DFT results

Within HSE, Si_Al point defect close to the interface of amorphous Al2O3 on amorphous SiO2 (z = 4.9 Å into a-Al2O3 (z = 0 at interface 2), bonding neighbors: 5 O) (remark: one site in one model; a metastable level; includes a wider rearrangement of the stack; not converged with the cell's size; this method missed its lab check; includes rebonding) is found to have a vertical trap level ET − EV(a-Al2O3) for charge 0 → -1 of 5.87 eV, an E(q = -1, geometry of q = 0) − E(q = -1, relaxed geometry) of 1.49 eV, a vertical trap level ET − EV(a-Al2O3) for charge -1 → 0 of 2.48 eV, an E(q = 0, geometry of q = -1) − E(q = 0, relaxed geometry) of 1.90 eV and a configuration-coordinate difference ΔQ between the 0 and -1 charge states of 6.1 amu^½ Å.